Simulation summary

DFT (PBEsol) predicts that Sn2GePb (space group P3m1) (-2% uniaxial strain along [0001]) has an average DOS within approximately ±0.2 eV of the Fermi level of 0.186 states/eV per atom, a mean magnitude of the group velocity on the Fermi surface of 3.840 10⁵ m/s and a uniaxial stress σ (positive in tension) of -1.377 GPa.
DFT (PBEsol) predicts that Ag2Sb (space group P4/nmm) has a ρ_calc of 9.244 g/cm3, an average distance from each atom to its closest neighbor of 2.806 angstrom, a length of lattice vector a of 4.247 angstrom, a unit-cell parameter c of 6.722 angstrom and an average distance from the Ag site to the atoms in its nearest-neighbour shell of 2.928 angstrom.